{"compound": "2H-SnS2", "space_group": "#164", "system": "Cr(Sn), 1 out of 9", "method": "hybrid DFT (HSE06)", "remark": "doubtful", "net magnetic moment of the simulation cell (spin only) [μ_B]": 2}